Simulation summary

1. Na2GeO3 [No. 36]: r²SCAN lattice thermal conductivity in its best direction at 300 K by the Boltzmann equation in r2SCAN 6.16 W/(m K)